Computed values

compound & space group & case & method & remark & result \\
\hline
h-BN & P63/mmc & N on B's site next to a vacancy of B, at the measured lattice, charge +2, C2v symmetry & HSE & the defect's name may not fit its relaxed structure & mean distance from N to 2 N neighbours (for one of the defect's two N) 1.370 Å; bond length N-N (the 2nd shortest at the defect) 1.304 Å \\
wurtzite GaN & P63mc & interstitial N next to interstitial N, charge +1, C1 symmetry & HSE06 at r2SCAN's lattice & - & mean distance from N to 2 N neighbours (for the other of the defect's two N) 1.364 Å; mean distance from N to 2 N neighbours (for one of the defect's two N) 1.367 Å \\